Simulation summary

| Crystal | Case | Theory | Remark | Result |
|---|---|---|---|---|
| B_i near the a-SiO2/a-InGaZnO4 interface | amorphous SiO2 layer, 0.6 Å away from interface 2, bonded to 3 oxygen atom(s) when the charge is +3 and 3 when it is +1 | HISS | one site in one model; a metastable level in HSE06; not converged with the cell's size; the same calculation in HSE06 missed its lab check | ε(+2/+1) − E_VBM, a-InGaZnO4 2.34 eV |
| V_O plus 2 N replacing 2 neighboring O, near the a-Al2O3/a-InGaZnO4 heterointerface | d_int = 6.4 Å (in a-InGaZnO4, from interface #1) | HSE | one site in one model; a nearby site is lower; a lower state of another sort isn't counted; includes a wider rearrangement of the stack; an unsure charge correction; this method missed its lab check | ε(+6/+5) − E_VBM, a-InGaZnO4 1.22 eV |
| C on O's site with added H near the interface of amorphous HfO2 on amorphous InGaZnO4 | 6.7 Å into the amorphous InGaZnO4 from interface 1 | HISS | one site in one model; a metastable level in HSE06; the passivant doesn't stay bonded at the defect; includes a wider rearrangement of the stack; an unsure charge correction; its depth differs with its charge; the same calculation in HSE06 missed its lab check | ε(+4/+3) − E_VBM, a-InGaZnO4 1.81 eV |